DFT results

RPBE predicts that AlSbNP (space group P3m1) has a N(E) within ~0.2 eV of E_F of 0.147 states/eV per atom. PBE gives PbGeC2 (space group P-4m2) (on the lattice of PbSiC2) a computed direct gap E_g,dir of 0.871 eV. PBEsol gives 10H-zinc(II) sulfide (space group P6₃mc) a computed direct gap E_g,dir of 2.022 eV. Measurements on ZnS (zincblende, F-43m) find a band gap of 3.66 eV (300 K). PBEsol gives YSc4GaN6 (space group P4mm) a mean atomic volume of 11.6 Å3/atom. SevenNet-0 (machine-learned potential) predicts that Al₉Ru₂ (space group P2₁/c) has a G_H of 12.67 GPa and an aggregate Young's modulus Y (VRH) of 35.95 GPa. WC predicts that HfZrN (space group Pm) has a N(E) within ~0.4 eV of E_F of 0.474 states/eV per atom. PBE predicts that NaLaHfZrO6 (space group F-43m) (on the lattice of NaLaHfTiO6) (remark: doubtful) has an electron effective mass of 2.17 m₀. SevenNet-l3i5 (machine-learned potential) predicts that Zr7P4O8 (space group P-1) (remark: without LO-TO splitting) has a highest phonon wavenumber at q = 0 (without LO–TO splitting) of 617 cm^-1.